{"compound": "WTe2/W0.75Mo0.25Te2 van der Waals heterostructure", "method": "r2SCAN+rVV10 with HSE06 band edges", "conduction band offset ΔE_c (positive if lower in W0.75Mo0.25Te2) [eV]": -0.009}
{"compound": "MoSeTe/CdI2 van der Waals heterostructure", "method": "r2SCAN+rVV10 with HSE06 band edges", "conduction band offset ΔE_c (positive if lower in CdI2) [eV]": 0.162}
{"compound": "HfSSe/Sb2Te3 van der Waals heterostructure", "method": "r2SCAN+rVV10 with HSE06 band edges", "conduction band offset ΔE_c (positive if lower in Sb2Te3) [eV]": -0.223}
{"compound": "PtSe2/WTeS van der Waals heterostructure", "method": "r2SCAN+rVV10 with HSE06 band edges", "conduction band offset ΔE_c (positive if lower in WTeS) [eV]": 0.262}
{"compound": "PtS2/HfSSe van der Waals heterostructure", "method": "r2SCAN+rVV10 with HSE06 band edges", "conduction band offset ΔE_c (positive if lower in HfSSe) [eV]": 0.519}
{"compound": "BiI3 on PtSTe", "method": "r2SCAN+rVV10 with HSE06 band edges", "conduction band offset ΔE_c (positive if lower in PtSTe) [eV]": -0.873}
{"compound": "MoTe2/In2Se3-tet van der Waals heterostructure", "method": "r2SCAN+rVV10 with HSE06 band edges", "conduction band offset ΔE_c (positive if lower in In2Se3-tet) [eV]": 0.242}
{"compound": "MoTe2/MoSe2 van der Waals heterostructure", "method": "r2SCAN+rVV10 with HSE06 band edges", "conduction band offset ΔE_c (positive if lower in MoSe2) [eV]": 0.045}